formula & case & functional & remark & result \\
\hline
baddeleyite (ZrO$_{2}$) & defect pair of a gallium substitutional on zirconium and a carbon substitutional on oxygen, charge +2, at a 3-fold site of O, C1 symmetry, atom: the defect's C, with 2 O, 1 Ga and 1 Zr as neighbours & r²SCAN & - & maximum eigenvalue of the atom's 3×3 on-site Hessian block (all other atoms frozen) 47.0 eV/Å²; on-site force constant along the intermediate principal axis (all other atoms fixed) 41.1 eV/Å²; self-force constant along the softest principal axis with the rest of the lattice frozen 8.35 eV/Å² \\
amorphous ternary oxide containing indium and gallium in a mole ratio of 3 to 1 & O atom (neighbours Ga at 1.85 Å (which has 5 O), In at 2.05 Å (5 O), In at 2.12 Å (5 O); 2.39 Å from the defect) at an O vacancy (charge +2; the missing O was bonded to 3 In and 1 Ga; nearest metals In at 2.2 Å, Ga at 2.2 Å, In at 2.3 Å, In at 2.5 Å and In at 3.3 Å) & r²SCAN & not checked against measurements; a learned potential made the glass; the structure isn't a minimum in HSE06; without the cell's charged background, about 0.2 eV higher per unit of positive charge; with the core hole its sign may differ & initial-state O 1s core-level binding energy shift relative to the O average in the defect-free film 0.33 eV; initial-state ΔBE(O 1s) vs. the same atom without the defect 0.93 eV \\
a single In adatom on Ru(0001), with a full layer of H in fcc hollows & - & transition-state theory on rev-vdW-DF2 with r2SCAN+rVV10's prefactor & the same calculation in r2SCAN+rVV10 missed its lab check on barriers; only a scale, as the barrier is under 3 kT & single-path hopping rate in the most favorable direction at 25 °C 9.5e+10 s⁻¹; single-path hopping rate in the most favorable direction at 100 °C 1.6e+11 s⁻¹; single-path hopping rate in the most favorable direction at 250 °C 2.8e+11 s⁻¹; single-path hopping rate in the most favorable direction at 400 °C 3.8e+11 s⁻¹ \\
4H-SiC(0001), with one OH on each top Si atom & band of the C-H stretch of CH3 bonded to N (one mode per cell) at the reacting site after the step O-H* + Hf(NMe2)4 → O-Hf(NMe2)3* + HNMe2, 1.0 nm² cell & rev-vdW-DF2 & an idealized termination; the product may have lower forms & avg. bond length (stretching bonds) 1.095 Å \\
magnesium oxide MgO & defect pair of hydrogen at an interstitial site and a sodium substitutional on magnesium, charge -1, spin 1/2, about C3v symmetry, nucleus: Mg with 6 O at 1.98 to 2.12 Å, 3.53 Å from the atom with the most spin, mean of 3 alike & DD-PBE0 on HSE06 geometries & this charge is never the stable one; the isotropic part lacks core polarization & A$_{iso}$(²⁵Mg) -0.77 MHz; b(²⁵Mg) = (A∥ − a)/2 -0.17 MHz \\
clean Cu(100) single-crystal surface & ordered monolayer of the carboxylic acid C8H8O2 (R-COOH → RCOO* + ½ H2, R = benzyl), molecules packed at 3.94 per nm², 2 to a cell & rev-vdW-DF2 & this kind of calculation missed its lab check & SAM thickness (uncoated surface's top atom to molecules' top atom, H atoms excluded) 6.6 Å \\
electron-impact dissociative attachment of BH$_{2}$(NiPr$_{2}$) gas forming BH(NiPr$_{2}$) and H⁻ & - & PBE0-D3(BJ)//ωB97X-D3(BJ) & not checked against measurements & reaction threshold energy from thermochemistry at 0 K 3.73 eV \\
α-cristobalite SiO2(101) with 4.9 single silanols per nm² & N atom (in C9H16HfN2; bonded to 2 C and Hf) of the adsorbed product of the step O-Hf(C5H5)(NMe2)2* + H → O-Hf(C5H5)(NMe2)(NMeCH2)* + H2 (earlier: HfCp(NMe2)3 binds at O-H and loses NMe2 as HNMe2), coverage 0.61 per nm² & HSE06 ΔSCF on r2SCAN+rVV10 geometries & not checked against measurements; the product may have lower forms & core-level shift of N 1s, referenced to N bonded to 2 C and Hf in isolated HfCp(NMe2)3, mean of 3 such atoms 1.13 eV \\
the reaction RuCl2(CO)3* → RuCl(CO)3* + Cl* on Ru/Si-terminated CsCl-type RuSi(110) precovered with 5.1 Cl per nm² & 0.97 nm² cell & harmonic transition-state theory on r2SCAN+rVV10//rev-vdW-DF2 & the same calculation in rev-vdW-DF2 missed its lab check on clean surfaces' barriers; the surface itself rearranges; an adsorbed state may be short-lived; the layer rearranges into a higher form than its reference, and a lower one may exist; may be too fast, as any rise to the separated fragments isn't counted & log10 of the rate constant of the forward reaction in s⁻¹ at 200 °C 11.6; log10 of the rate constant of the forward reaction in s⁻¹ at 300 °C 11.9; log10 of the rate constant of the forward reaction in s⁻¹ at 400 °C 12.1 \\
gas-phase ligand exchange between SiH$_{3}$N(CH$_{3}$)$_{2}$ and TiCl$_{4}$ to form SiH$_{2}$ClN(CH$_{3}$)$_{2}$ and TiHCl$_{3}$ & - & transition-state theory with Eckart tunneling on CCSD(T)//ωB97X-D3(BJ) & not checked against measurements; its basis overbinds saddles with such heavy atoms, so the barrier is probably too low & log10 k at 100 °C (high-pressure limit, k in cm³ molecule⁻¹ s⁻¹) -23.1; log10 k at 200 °C (high-pressure limit, k in cm³ molecule⁻¹ s⁻¹) -21.6; log10 k at 300 °C (high-pressure limit, k in cm³ molecule⁻¹ s⁻¹) -20.6; log10 k at 400 °C (high-pressure limit, k in cm³ molecule⁻¹ s⁻¹) -19.9 \\
amorphous In-Ga oxide (In:Ga = 1:2) & O atom (bonded to 3 In and 1 Ga; 3.26 Å from the defect) at an O vacancy holding one H (charge -1; as H on metal; the missing O was bonded to 2 In and 2 Ga; nearest metals In at 1.8 Å, Ga at 2.0 Å, In at 2.1 Å, Ga at 2.5 Å and Ga at 3.7 Å) & HSE06 on r2SCAN geometries & such values missed their lab check; a learned potential made the glass; metals trap two of the electrons, and in HSE06 such forms are almost never as stable as charge +1 & electric quadrupole coupling constant C_Q of the O-17 nucleus 2.96 MHz \\
the reaction NiCp(NO)* → Ni(NO)* + (Cp)* on Si-terminated NiSi2(111) precovered with 15.6 Ni per nm² & 1.15 nm² cell & rev-vdW-DF2 & the surface itself rearranges & Ni-C bond length in the transition state (breaking bond) 2.92 Å; imaginary frequency of the transition state (magnitude, rigid slab) 71 1/cm; net atomic Bader charges summed over the adsorbate in the transition state -0.65 e; ΔZPE‡ (forward) 0.02 eV \\
F on O's site in amorphous InGaZnO4 of low density (5.24 g/cm³) & at an O site originally bonded to Ga at 1.86 Å, Ga at 1.90 Å, Zn at 2.03 Å, Zn at 2.27 Å, Fermi level at the conduction band minimum, against ½F2 and ½O2 & DD-PBE0 & a learned potential made the glass; not checked against measurements; one site in one model; includes a lasting rearrangement of the glass & defect formation energy E^f[X^q] for q = +1 0.24 eV \\
Si–Ge oxidation by H$_{2}$O$_{2}$(aq) in SiGe modeled as the Si(GeH$_{3}$)(OH)$_{2}$-GeH$_{3}$ cluster & extra explicit H2O: 4, etchant: 1 mol/L, reaction type: multistep oxidation & LC-ωPBE-D3(BJ)/SMD//B3LYP-D4 & this method missed its lab check; ωB97M-V's barriers for Ge and SiGe are far above those from measured etch rates & ΔG‡(25 °C, largest rise from reactants or any earlier minimum) 99.9 kJ mol⁻¹; log10 of the pseudo-first-order Eyring rate constant per bond in s⁻¹ at 25 °C and 1 mol/L etchant -4.7 \\
transition state for diffusion of H into the Si/Ti-terminated C54-TiSi2(131) surface & axes a < b < c, 1.4 H atoms/nm², between its most stable site on the surface and that up to 2.15 Å deep & rev-vdW-DF2 & - & Δr$_{max}$ (host atoms) 0.79 Å; lattice distortion energy of the host 0.61 eV \\
near-interface Si dangling bond (three N neighbours) with an extra H, Si$_{3}$N$_{4}$ on polar-face GaN & Si$_{3}$N$_{4}$/GaN interface #2 (N-polar, (000$\bar{1}$)), 5.1 Å on the amorphous Si$_{3}$N$_{4}$ side & r²SCAN & one site in one model; a lower structure may be missing; a form with H as a separate proton is probably lower; not checked against measurements & hydrogen binding energy (positive when bound, relative to the free atom) for a charge-conserving reaction at q = 0 4.02 eV; hydrogen binding energy referenced to the free atom (Fermi energy at the GaN valence-band maximum, positive if favourable) 3.05 eV \\